Within r2SCAN ΔSCF, the complex formed by fluorine-site oxygen and interstitial fluorine in fluorite CaF<sub>2</sub> (charge 0, atom: F with 1 O at 1.48 Å and 3 Ca at 2.46 to 2.47 Å, part of the defect) (remark: such values missed their lab check, which had only other elements; the ground state's spin is unsure) is found to have an initial-state F 1s binding-energy shift with respect to the pristine crystal of 3.33 eV.
Within r2SCAN ΔSCF on r2SCAN+rVV10 geometries, an F atom (bonded to Mo; F-Mo 1.86 Å) of intact adsorbed MoF6 on β-phase Ga<sub>2</sub>O<sub>3</sub> (010) facet with a hydroxyl layer of 5.8 terminally bound and 5.8 bridge-bonded OH per nm² (coverage 0.73 × 10¹⁴ cm⁻²) (remark: not checked against measurements; at best metastable, as a reacted form is lower; a bond of the surface opens) is found to have a F 1s BE shift, initial-state part (reference: F bonded to Mo in gas-phase MoF<sub>6</sub>) of -1.58 eV.